Calculated properties

formula  symmetry  method  γ_surf [J/m^2]
Mg₄MnTaN₆(103) surface  Fdd2, #43  r²SCAN  1.1